{"formula": "Cs₂CrCl₆", "sg": "I4/mmm, tetragonal", "xc": "r²SCAN+U", "density ρ [g/cm^3]": 3.24, "formation energy with respect to competing phases [meV atom⁻¹]": 59}
{"formula": "Ag₂CdSnSe₄", "sg": "Pmn2₁, orthorhombic", "case": "treated as non-magnetic", "xc": "r²SCAN+rVV10", "volume per atom [A^3/atom]": 27.5}
{"formula": "Tl₂RaTe₄", "sg": "P4/nbm, tetragonal", "xc": "r²SCAN", "formation energy from the elements [eV/atom]": -0.70}
{"formula": "KIrIn5", "sg": "P4/mmm", "xc": "r²SCAN", "formation energy from the elements [eV/atom]": -0.18}
{"formula": "GdCuAu", "sg": "Pnma, orthorhombic", "xc": "r²SCAN", "formation energy from the elements [eV/atom]": -0.57}
{"formula": "Sr5NbN5", "sg": "Pbcm", "xc": "HSE06, of the electrons alone, at long wavelengths", "index of refraction": 2.275, "optical anisotropy Δn": 0.034}
{"formula": "NaBiTc2O6", "sg": "Pmc21", "xc": "r²SCAN", "formation energy from the elements [eV/atom]": -1.62}
{"formula": "Co2OF3", "sg": "Imma", "xc": "r²SCAN+U", "ΔV/V0 on Li insertion [%]": 5.9, "average lithium insertion voltage [V]": 3.46, "mean binding energy of lithium atoms occupying interstitial voids [eV/atom]": 3.46, "moles of Li atoms taken up per mole of host formula units": 0.5, "E_hull of the Li-filled phase (that phase excluded from the hull) [meV atom⁻¹]": 123}
{"formula": "Ba₃InO₃N", "sg": "Pmn2₁, orthorhombic", "xc": "r²SCAN+rVV10", "volume per atom [A^3/atom]": 19.8}
{"formula": "Sc4Fe2Si3B", "sg": "Cm", "xc": "r²SCAN", "largest local moment [μ_B]": 1.91, "saturation magnetization [T]": 0.01, "magnitude of the spin polarisation P at the Fermi energy [%]": 3, "energy gain of the FM state over the most stable alternative spin configuration [meV per magnetic atom]": -53.2}
{"formula": "Mn₄CoRhGe₄", "sg": "Pmm2, orthorhombic", "xc": "r²SCAN", "largest local moment [μ_B]": 3.67, "saturation magnetization [T]": 0.00, "magnitude of the spin polarisation P at the Fermi energy [%]": 0.0, "energy gain of the FM state over the most stable alternative spin configuration [meV per magnetic atom]": -23}
{"formula": "MoSi2-type Ti₂Zn", "xc": "r²SCAN", "density ρ [g/cm^3]": 5.55, "formation energy with respect to competing phases [meV atom⁻¹]": -5, "cohesive energy Ec [eV/atom]": 3.79, "N(EF) [per eV per atom]": 0.90}